{"formula": "Si-site Ta in the (112)[1-10] symmetric tilt GB of MoSi2 (C11b)", "case": "1.22 at/nm² of solute", "xc": "DFT (r2SCAN)", "min. Ta-Si interatomic distance, d_min [Å]": 2.61, "min. Ta-Mo interatomic distance, d_min [Å]": 2.76, "Q_Bader of solute Ta [e]": 1.09, "Δδn (normal expansion, relative to clean GB) [Å]": 0.05}